Simulation summary

A neutral Si vacancy (site 4 of 4) in Ge2Si (Pm) (24-atom cell, Si-rich) was studied in DFT-PBEsol (remark: doubtful: it includes the strain energy of another functional's geometry), where its E_f equals 2.07 eV.

Within LDA (VWN), MoN (molybdenum mononitride) (P63/mmc, #194) is found to have a density of states within about 0.4 eV of the Fermi energy of 0.421 states/eV per atom.

Within WC, NaSn3 (Pm-3m, #221) is found to have a calculated E_gap of 0.00 eV.

Within MACE-MPA-0 (machine-learned potential), a (100) slab of PbSbO2Br (I4mm, #107) (5.9 Å thick layer) is found to have a specific surface energy of 0.37 J m-2.

A neutral vacancy on the Ga sublattice (next to 1 N and 3 P) in GaAlNP (P3m1, #156) ((0001) biaxial strain ε = -1% (indexed on the ordered crystal's axes), 32 atoms per cell) was studied in DFT (LDA), where its mean outward displacement of first-shell atoms from the defect site equals -0.241 Å and its displacement d_max of the most displaced host atom equals 0.449 Å.

The (001) surface of rock-salt SrS (Fm-3m) (12.1 Å film) was studied in hybrid DFT (HSE06), where its electron affinity (EA) equals 1.62 eV.

A (100) slab of PbBr2 (lead dibromide) (P42/mnm, #136) (7.0 Å thick layer) was studied in DFT-PBEsol, where its electron affinity (EA) equals 3.62 eV.

Neutral S on the Te site (site 2 of 3) in ordered Sb2S1.5Te1.5 (Cm, #8) (supercell of 30 atoms) was studied in PBE+D3(BJ), where its mean outward displacement of first-shell atoms from the defect site equals -0.077 Å and its displacement d_max of the most displaced host atom equals 0.078 Å.